Computed values

With r2SCAN, we obtain for Hf6Co8Be15 (Fm-3m) (remark: the magnetic order is undecided) a net magnetization of 0.00 Bohr magnetons per atom.

With r2SCAN, we obtain for Y4InN3 (No. 194) a net magnetization of 0.00 Bohr magnetons per atom.

With rev-vdW-DF2, we obtain for GeTe3 (No. 25) a net magnetization of 0.00 Bohr magnetons per atom.

Calculations on AlB2-type yttrium disilicide with r2SCAN yield a net magnetization of 0.00 Bohr magnetons per atom.